{"formula": "Na2PdSe2", "sg": "#36", "xc": "r2SCAN", "magnetic moment per atom [Bohr magnetons per atom]": 0.00}
{"formula": "LaY3Se4", "sg": "#194", "xc": "r²SCAN+rVV10", "magnetic moment per atom [Bohr magnetons per atom]": 0.00}
{"formula": "CuAu-I In0.5Al0.5As", "xc": "HSE06+D3", "magnetic moment per atom [Bohr magnetons per atom]": 0.00}
{"formula": "NaSc3Se4", "sg": "#166", "xc": "r2SCAN", "magnetic moment per atom [Bohr magnetons per atom]": 0.00}
{"formula": "Fe2Ni3", "sg": "#12", "xc": "r2SCAN", "magnetic moment per atom [Bohr magnetons per atom]": 1.59, "experimental value": "Fe0.4Ni0.6 (alloy, Fm-3m): saturation moment per atom = 1.45 μB"}
{"formula": "ferberite (FeWO4)", "sg": "P2/c", "xc": "r²SCAN+U", "magnetic moment per atom [Bohr magnetons per atom]": 0.00}
{"formula": "Li2Pr2Ge3", "sg": "#63", "xc": "r2SCAN", "remark": "4f moments left out", "magnetic moment per atom [Bohr magnetons per atom]": 0.00}
{"formula": "Fe6BP", "sg": "P21/m", "xc": "r2SCAN", "magnetic moment per atom [Bohr magnetons per atom]": 1.79}
{"formula": "Bi2OS2", "sg": "#129", "xc": "vdW-DF-cx", "magnetic moment per atom [Bohr magnetons per atom]": 0.00}
{"formula": "CaSc2Te4", "sg": "#12", "xc": "r²SCAN+rVV10", "magnetic moment per atom [Bohr magnetons per atom]": 0.00}
{"formula": "Sr2Rh3Sb", "sg": "#166", "xc": "r2SCAN", "magnetic moment per atom [Bohr magnetons per atom]": 0.00}
{"formula": "ZrCu8In3", "sg": "#160", "xc": "r²SCAN+rVV10", "magnetic moment per atom [Bohr magnetons per atom]": 0.00}
{"formula": "SrAu9Zn3", "sg": "#12", "xc": "r2SCAN", "magnetic moment per atom [Bohr magnetons per atom]": 0.00}
{"formula": "Sc4Ni4Ge7", "sg": "#139", "xc": "r2SCAN", "magnetic moment per atom [Bohr magnetons per atom]": 0.00}
{"formula": "Ga3O3(PO4)", "sg": "#160", "xc": "r²SCAN+rVV10", "magnetic moment per atom [Bohr magnetons per atom]": 0.00}
{"formula": "TlPb2Se3", "sg": "#164", "xc": "r²SCAN+rVV10", "magnetic moment per atom [Bohr magnetons per atom]": 0.00}
{"formula": "FeN3O3Cl", "sg": "#186", "xc": "r²SCAN+U+rVV10", "magnetic moment per atom [Bohr magnetons per atom]": 0.00}
{"formula": "Ti3SnO8", "sg": "#3", "xc": "r²SCAN+rVV10", "magnetic moment per atom [Bohr magnetons per atom]": 0.00}
{"formula": "beta-FeSO4", "xc": "r²SCAN+U", "magnetic moment per atom [Bohr magnetons per atom]": 0.00}
{"formula": "ZrBi", "sg": "#63", "xc": "r²SCAN+D4", "magnetic moment per atom [Bohr magnetons per atom]": 0.00}
{"formula": "Zn2SiTe4", "sg": "I-42m", "xc": "vdW-DF3-opt2", "magnetic moment per atom [Bohr magnetons per atom]": 0.00}
{"formula": "orthorhombic MnNiGe", "sg": "Pnma", "xc": "r2SCAN", "remark": "the magnetic order is undecided", "magnetic moment per atom [Bohr magnetons per atom]": 1.11}
{"formula": "Re3Os13", "sg": "#38", "xc": "r2SCAN", "magnetic moment per atom [Bohr magnetons per atom]": 0.00}
{"formula": "ScZr3N4", "sg": "#65", "xc": "r2SCAN", "magnetic moment per atom [Bohr magnetons per atom]": 0.00}